1T-TiSe2 (P-3m1) / r2SCAN meta-GGA / density: 4.93 g/cm³ / energy above competing phases: -46 meV/atom / cohesive energy: 4.54 eV/atom / states at Fermi level: 0.15 per eV per atom; vs measured: density = 5.26 g/cm³ (hexagonal), cohesive energy = 4.49 eV per atom (heats of formation)
AcRu2Si2 (I4/mmm) / PBEsol, fully quasi-harmonic / mean linear thermal expansion at 300 K in the full quasi-harmonic approximation by PBEsol: 7.5 10⁻⁶/K
LaPtP (P63/mmc), wavelength: 633, thickness: 10 / r2SCAN, for the best-conducting or the mean polarisation / energy of the lowest plasmon for the best-conducting or the mean polarisation: 14.50 eV
PaRhPd2 (P4/mmm) / GGA-PBEsol / density: 13.66 g/cm³ / states at Fermi level: 0.25 per eV per atom